DFT results

[r2SCAN+rVV10] GeS2 in the amorphous state, one HF molecule, at one cell's bottleneck, in a ring of 8 Ge and 8 S atoms, centred 2.41 Å from the nearest atom of the undisturbed glass, closest contact H to S 1.97 Å, at the transition state (remark: a learned potential made the glass): harmonic wavenumber of the guest with the glass held still (highest mode) = 3360 cm-1, harmonic wavenumber of the guest with the glass held still (2nd highest mode) = 640 cm-1, harmonic wavenumber of the guest with the glass held still (3rd highest mode) = 570 cm-1, harmonic wavenumber of the guest with the glass held still (4th highest mode) = 250 cm-1, harmonic wavenumber of the guest with the glass held still (5th highest mode) = 100 cm-1
[r2SCAN+rVV10] TiSi2O6 in the amorphous state, one CO molecule, static geometry at the minimum-energy site of one simulation cell, centre 2.92 Å from the closest atom of the guest-free glass, closest contact C···Ti = 2.50 Å (remark: a learned potential made the glass; bonds of the glass change): harmonic wavenumber of the guest with the glass held still (highest mode) = 2220 cm-1, harmonic wavenumber of the guest with the glass held still (2nd highest mode) = 300 cm-1, harmonic wavenumber of the guest with the glass held still (3rd highest mode) = 240 cm-1, harmonic wavenumber of the guest with the glass held still (4th highest mode) = 130 cm-1, harmonic wavenumber of the guest with the glass held still (5th highest mode) = 100 cm-1, harmonic wavenumber of the guest with the glass held still (6th highest mode) = 60 cm-1